First-principles data

Task: estimate the r2SCAN+rVV10 shifted to the HSE06 gap result for ThOI in R3̄m, #166.
Answer: static index of refraction (electronic only) 2.82, high-frequency dielectric constant 7.98, n(589 nm) 2.63, birefringence Δn at long wavelengths 0.438, optical birefringence at 589 nm 1.116 and optical absorption edge at 1 μm⁻¹ (direct transitions only) 1.27 eV